{"formula": "fully H-terminated Si(111) surface dosed with a further 5.2 H atoms per nm²", "case": "recoil ejection of H from the surface, outermost H atom with 1 H-Si bond to the surface, recoil along the outward surface normal, 1.15 nm² cell, 0 K", "xc": "DFT-r2SCAN", "remark": "on a coarse k-mesh that may miss the band edges", "calculated pre-kick E_gap of the slab [eV]": 1.56}